Computed values

Calculations on AuCd-type PtNb with DFT-r2SCAN yield a magnetic moment of 0.00 Bohr magnetons per atom.
With r2SCAN with HSE06 band edges, we obtain for a Nb substitutional on Zr in ZrP2O7 (Pnnm) (at the chemical potential limit most favorable to the defect) (remark: The perfect crystal gains by a distortion that a defect or a carrier set off in another calculation, so it is probably unstable at 0 K, and these numbers are for the undistorted form) a charge-state +1 formation energy (EF at the VB maximum) of -3.34 eV, a charge-state 0 formation energy (EF at the VB maximum) of 0.57 eV, a charge-state -1 formation energy (EF at the VB maximum) of 5.72 eV and a charge-state -2 formation energy (EF at the VB maximum) of 12.29 eV.
Calculations on Cr2PtTe6 (P-31m) with r2SCAN+rVV10 yield an EFG Vzz (Pt) of 1.58 ×10²¹ V/m² and a ηQ(Pt) of 0.00.
With r2SCAN+rVV10 with HSE06 band edges, we obtain for strontium orthotitanate (001) with a lead sulfide (100) overlayer (remark: this method missed its lab check) a conduction band offset ΔEc (positive if lower in Sr2TiO4) of -1.26 eV.